First-principles data

We ran LAK on r2SCAN geometries on an O atom (bonded to 1 In, 1 Ga and 1 Zn at 1.87 to 2.09 Å) in a-InGaZnO₄ cooled at a rate of 3 × 10¹² K/s (sample 7, generated by quenching, no defect introduced) (remark: such values missed their lab check; a learned potential made the glass) and found that its ¹⁷O quadrupolar coupling constant C_Q is 4.09 MHz.